When Bi substituting for Ca (site 1 of 2) in CaMoO4 (C2/m) (1 in 4) is calculated with r²SCAN, the M_tot per cell is 1 Bohr magnetons and the largest on-site spin moment is 0.396 Bohr magnetons. When Be_Al (4-fold site) in brownmillerite-type Ca2Al2O5 (1 in 8) is calculated with LDA (remark: doubtful: the moment doesn't fit the electron count, so bands are partly filled on this k-mesh), the M_tot per cell is 0.775 Bohr magnetons and the largest on-site spin moment is 0.065 Bohr magnetons. We ran PBEsol on a neutral Al interstitial in Ga2Al3BAs6 (Cm) (72-atom cell) and found that its M_tot per cell is 1 Bohr magnetons and its largest on-site spin moment is 0.078 Bohr magnetons. We ran optB88-vdW on Br_I (site 1 of 2) in Y7RuI12 (yttrium ruthenium iodide) (R-3, #148) (1 in 24) (remark: doubtful: the smearing may have much effect on the result) and found that its M_tot per cell is 0.004 Bohr magnetons and its largest on-site spin moment is 0.001 Bohr magnetons. When Au_Hg in β-HgS (1 in 27) is calculated with PBEsol (remark: doubtful), the M_tot per cell is 0.477 Bohr magnetons and the largest on-site spin moment is 0.077 Bohr magnetons. When P_N in Ba3NiN2O (P4/mmm, #123) (1 in 8) is calculated with r2SCAN+rVV10, the M_tot per cell is 8 Bohr magnetons and the largest on-site spin moment is 1.094 Bohr magnetons. When Hg substituting for Bi in Bi2Si3O9 (P63/m) (1 in 4) is calculated with PBEsol (remark: doubtful), the M_tot per cell is 0.434 Bohr magnetons and the largest on-site spin moment is 0.054 Bohr magnetons. We ran PBEsol on Mn_Pd in B2 PdIn (1 in 16) (remark: doubtful) and found that its M_tot per cell is 2.368 Bohr magnetons. We ran DD-r2SCANH on neutral H_i in CdS (cadmium sulfide) (R3m, #160) (24-atom cell) (remark: doubtful) and found that its M_tot per cell is 0.500 Bohr magnetons and its largest on-site spin moment is 0.118 Bohr magnetons. We ran r²SCAN on neutral Co_Ni (next to 4 Cu and 8 Ni) in intermetallic CoNiCu (P4mm, #99) (54-atom cell) (remark: doubtful) and found that its M_tot per cell is 46.27 Bohr magnetons. When Y_Sr (15-fold site) in Sr2GeO4 (Ama2, #40) (1 in 8) is calculated with r2SCAN+rVV10, the M_tot per cell is 1 Bohr magnetons and the largest on-site spin moment is 0.186 Bohr magnetons. We ran TM on substitutional vanadium on the Sc site in YScO2 (yttrium scandium oxide) (R-3m, #166) (1 in 7) (remark: doubtful) and found that its M_tot per cell is 1.999 Bohr magnetons.